am-In₂O₃, O atom (bonded to 3 In; 2.75 Å from the defect) at an O vacancy holding two H (charge +2; as one H on metal and a hydroxyl; the missing O was bonded to 4 In; nearest metals In at 2.1 Å, In at 2.1 Å, In at 2.4 Å, In at 2.6 Å and In at 3.5 Å) | r²SCAN (remark: such values missed their lab check; a learned potential made the glass) | ¹⁷O QCC (C_Q): 4.90 MHz | ηQ: 0.64
In-Ga-Zn oxide (amorphous, 1:1:2 metal atomic ratio), O atom (bonded to 1 In, 1 Ga and 1 Zn at 1.85 to 2.26 Å), defect-free, quenched sample 7 | LAK on r²SCAN geometries (remark: such values missed their lab check; a learned potential made the glass) | ¹⁷O QCC (C_Q): 4.25 MHz
In-Ga-Zn oxide (amorphous, 2:3:1 metal atomic ratio), O atom (neighbours Ga at 1.91 Å (which has 3 O), Ga at 1.99 Å (5 O), Zn at 2.02 Å (4 O), In at 2.29 Å (5 O); 2.67 Å from the defect) at an O vacancy holding one H (charge -1; as H on metal; the missing O was bonded to 2 In, 1 Ga and 1 Zn; nearest metals In at 2.1 Å, Zn at 2.1 Å, Ga at 2.3 Å, In at 2.9 Å and Ga at 3.4 Å) | r²SCAN (remark: such values missed their lab check; a learned potential made the glass; it may ionize in a larger cell; metals trap two of the electrons, and in HSE06 such forms are almost never as stable as charge +1) | ¹⁷O QCC (C_Q): -3.25 MHz | ηQ: 0.54
amorphous InGaZnO4 of low density (5.53 g/cm³), O atom (bonded to 1 In and 2 Ga; 3.70 Å from the defect) at interstitial H (charge +1; as a hydroxyl; nearest metals In at 2.7 Å, In at 2.8 Å, In at 3.0 Å, Ga at 3.2 Å and Ga at 3.3 Å) | LAK on r²SCAN geometries (remark: such values missed their lab check; a learned potential made the glass; includes a lasting rearrangement of the glass) | ¹⁷O QCC (C_Q): 4.83 MHz
amorphous Ga-Zn oxide (Ga:Zn = 1:2), O atom (bonded to 1 Ga and 3 Zn; 3.06 Å from the defect) at an O vacancy holding one H (charge -1; as H on metal; the missing O was bonded to 1 Ga and 2 Zn; nearest metals Zn at 1.3 Å, Zn at 2.0 Å, Ga at 2.7 Å, Ga at 3.2 Å and Ga at 3.4 Å) | HSE06 on r²SCAN geometries (remark: such values missed their lab check; a learned potential made the glass; metals trap two of the electrons, and in HSE06 such forms are almost never as stable as charge +1; the sign means little, as η is near 1) | ¹⁷O QCC (C_Q): -1.16 MHz
amorphous Ga-Zn oxide (Ga:Zn = 1:1), O atom (bonded to 1 Ga and 2 Zn; 2.54 Å from the defect) at an O vacancy with one H 2.2 Å away (charge -1; as H on metal; the missing O was bonded to 2 Ga and 2 Zn; the metals nearest to the vacant site are Ga at 1.4 Å, Ga at 1.6 Å, Zn at 2.1 Å, Zn at 2.6 Å and Zn at 2.7 Å) | LAK on r²SCAN geometries (remark: such values missed their lab check; a learned potential made the glass; metals trap two of the electrons) | ¹⁷O QCC (C_Q): 4.82 MHz
amorphous In-Ga-Zn oxide (In:Ga:Zn = 3:2:1), O atom (bonded to 2 In and 1 Ga; 3.78 Å from the defect) at interstitial H (charge +1; as a hydroxyl; nearest metals In at 2.6 Å, In at 2.6 Å, Ga at 2.6 Å, Ga at 2.7 Å and In at 3.0 Å) | r²SCAN (remark: such values missed their lab check; a learned potential made the glass; the sign means little, as η is near 1) | ¹⁷O QCC (C_Q): -3.57 MHz | ηQ: 0.97
amorphous Ga-Zn oxide (Ga:Zn = 2:1), O atom (bonded to 2 Ga and 1 Zn; 3.43 Å from the defect) at interstitial H (charge +1; as a hydroxyl; nearest metals Ga at 2.4 Å, Zn at 2.4 Å, Ga at 2.6 Å, Ga at 3.1 Å and Ga at 3.3 Å) | LAK on r²SCAN geometries (remark: such values missed their lab check; a learned potential made the glass) | ¹⁷O QCC (C_Q): 5.00 MHz
amorphous In-Ga-Zn oxide (In:Ga:Zn = 3:1:2), O atom (bonded to 3 In and 1 Ga; 3.87 Å from the defect) at an O vacancy holding one H (charge +1; as H on metal; the missing O was bonded to 1 In and 2 Zn; nearest metals Zn at 1.9 Å, Zn at 2.0 Å, In at 2.1 Å, In at 3.3 Å and Ga at 3.4 Å) | HSE06 on r²SCAN geometries (remark: such values missed their lab check; a learned potential made the glass) | ¹⁷O QCC (C_Q): -2.70 MHz
amorphous ternary oxide containing indium and zinc in a mole ratio of 1 to 3, O atom (bonded to 4 Zn; 3.59 Å from the defect) at an O vacancy (charge 0; the missing O was bonded to 2 In and 2 Zn; nearest metals In at 1.5 Å, In at 2.0 Å, Zn at 2.5 Å, Zn at 2.9 Å and Zn at 3.0 Å) | LAK on r²SCAN geometries (remark: such values missed their lab check; a learned potential made the glass; includes a lasting rearrangement of the glass) | ¹⁷O QCC (C_Q): 1.84 MHz
amorphous In-Ga oxide (In:Ga = 3:1), O atom (bonded to 3 In and 1 Ga; 2.74 Å from the defect) at interstitial H (charge -1; as H on metal; nearest metals In at 1.7 Å, In at 2.1 Å, In at 2.9 Å, Ga at 3.0 Å and In at 3.6 Å) | r²SCAN (remark: such values missed their lab check; a learned potential made the glass; usually not the lowest form at this charge; includes a lasting rearrangement of the glass) | ¹⁷O QCC (C_Q): 2.91 MHz | ηQ: 0.58
amorphous ternary oxide containing indium and gallium in a mole ratio of 2 to 1, O atom (bonded to 3 In and 1 Ga at 2.00 to 2.22 Å), defect-free, quenched sample 5 | LAK on r²SCAN geometries (remark: such values missed their lab check; a learned potential made the glass) | ¹⁷O QCC (C_Q): -1.94 MHz
amorphous ternary oxide containing gallium and zinc in a mole ratio of 5 to 1, O atom (bonded to 3 Ga; 3.70 Å from the defect) at interstitial H (charge -1; as a hydroxyl; nearest metals Ga at 2.4 Å, Zn at 2.5 Å, Zn at 2.5 Å, Ga at 2.6 Å and Ga at 2.7 Å) | r²SCAN (remark: such values missed their lab check; a learned potential made the glass; metals trap two of the electrons; includes a lasting rearrangement of the glass) | ¹⁷O QCC (C_Q): 5.25 MHz | ηQ: 0.55
amorphous In-Zn oxide (In:Zn = 1:1), O atom (bonded to 1 In and 3 Zn; 3.68 Å from the defect) at an O vacancy holding one H (charge +1; as H on metal; the missing O was bonded to 1 In and 2 Zn; nearest metals Zn at 1.8 Å, In at 2.1 Å, Zn at 2.4 Å, Zn at 3.4 Å and Zn at 3.5 Å) | r²SCAN (remark: such values missed their lab check; a learned potential made the glass; the structure isn't a minimum in HSE06) | ¹⁷O QCC (C_Q): 3.22 MHz | ηQ: 0.57
amorphous In-Ga-Zn oxide (In:Ga:Zn = 2:1:3), O atom (bonded to 2 In and 1 Zn; to 2 In and 2 Zn without the defect; 3.75 Å from the defect) at interstitial H (charge -1; as a hydroxyl; nearest metals Zn at 2.1 Å, Zn at 2.3 Å, Zn at 2.4 Å, In at 2.5 Å and In at 2.7 Å) | LAK on r²SCAN geometries (remark: such values missed their lab check; a learned potential made the glass; the structure isn't a minimum in HSE06; metals trap two of the electrons, and in HSE06 such forms are almost never as stable as charge +1; includes a lasting rearrangement of the glass) | ¹⁷O QCC (C_Q): 4.36 MHz
amorphous ternary oxide containing indium and gallium in a mole ratio of 1 to 1, O atom (bonded to 2 In and 1 Ga at 1.92 to 2.15 Å), defect-free, quenched sample 6 | LAK on r²SCAN geometries (remark: such values missed their lab check; a learned potential made the glass) | ¹⁷O QCC (C_Q): 3.57 MHz